First-principles data

compound  symmetry  system  method  remark  result
intermetallic Hf₆RuAl₂  P-62m  neutral vacant aluminum site, simulation box of 27 atoms  vdW-DF3-opt2  -  N(E) within ~0.4 eV of E_F 1.034 states/eV per atom
NiAs-type titanium monoselenide  -  -  r²SCAN+SOC  -  N(E) within ~0.4 eV of E_F 0.669 states/eV per atom
LuGaB2O5N  P1  middle pair  vdW-DF-C09  -  theoretical widest gap in the density of states around E_F 3.117 eV; theoretical HOMO-LUMO gap 0.630 eV
InGa7As8  Pm  neutral H interstitial, 32-atom cell, from the pure elements  DFT (r2SCAN)  doubtful  E_f 1.82 eV
intermetallic La₂Au₃AgAl₄  C222  tin-on-aluminum substitution (site 2 of 3), 1/12 substitution  DFT (PBEsol)  -  N(E) within ~0.4 eV of E_F 0.526 states/eV per atom
rock-salt scandium monoselenide  Fm-3m  bismuth-on-scandium substitution, 1/16 substitution  DFT (r2SCAN)  doubtful: it includes the strain energy of another functional's geometry  substitution energy 5.59 eV
La5Cu2Bi  I4/mcm  Sn substituting for Bi, 1 in 4  DFT (PBEsol)  -  N(E) within ~0.4 eV of E_F 1.272 states/eV per atom
intermetallic Mg₃La₄Co₂  P2/m  neutral vacant magnesium site (10-fold site), simulation box of 36 atoms  DFT (r2SCAN)  -  mean radial displacement of the defect's first coordination shell (positive outward) 0.969 angstrom; maximum atomic displacement in the host lattice 1.170 angstrom
TiPdGe (titanium palladium germanide)  P31m  platinum-on-titanium substitution, 1/9 substitution  DFT (PBEsol)  -  substitution energy 1.59 eV
FeCo4Ga5  P4/mmm  (110) surface, 8.0 Å film  hybrid DFT (HSE06)  doubtful  electron work function 4.34 eV
TiPd₄Ni₃Ge₄ (titanium palladium nickel germanide)  P-42m  (0 0 1) surface, 19.2 Å thick film  hybrid DFT (HSE06)  doubtful  electron work function 4.59 eV
Ba₃LaO₄ (barium lanthanum oxide)  I4/mmm  (1 0 0) surface, 13.4 Å thick film  N12  -  N(E) within ~0.2 eV of E_F 0.355 states/eV per atom